Computed values

## bare θ-TaN(0001), ending in Ta, recoil ejection of N from the surface, T = 0 K, cell area A = 0.89 nm², outward recoil ⊥ surface, N bound to 6 substrate Ta atoms, height −1.47 Å relative to the topmost atom
RPBE on r²SCAN geometries results
remark: not checked against measurements
frozen-atom removal energy (to take neutral N far away with every atom frozen): 8.65 eV

## monolayer of MoS2, then modified (added O: 11.5 per nm²), recoil ejection of SO2 from the surface, kick along the outward normal to the group SO2 as a whole, which has 2 S-O bonds to the surface and whose S lies 3.55 Å below the highest atom, 1.40 nm² cell at 0 K
RPBE on r²SCAN geometries results
remark: not checked against measurements
frozen-atom removal energy (to take neutral SO2 far away with every atom frozen): 3.22 eV

## GaAs(100)-(2×2), ending in As-S pairs, recoil ejection of As from the surface, kick along the outward normal to the As atom, which has 2 As-Ga and 1 As-S bonds to the surface and is outermost, 1.28 nm² cell at 0 K
RPBE on r²SCAN geometries results
remark: not checked against measurements
frozen-atom removal energy (to take neutral As far away with every atom frozen): 4.43 eV

## Cl/Mo(100) at a coverage of 5.1 atoms/nm², recoil ejection of Cl from the surface, outermost surface Cl, 2-fold coordinated to Mo, kicked straight out along the normal, lateral cell area 0.79 nm², 0 K
PBEsol on r²SCAN geometries results
remark: the same calculation in r2SCAN missed its lab check on differences between elements' cohesive energies
frozen-atom removal energy (to take neutral Cl far away with every atom frozen): 4.83 eV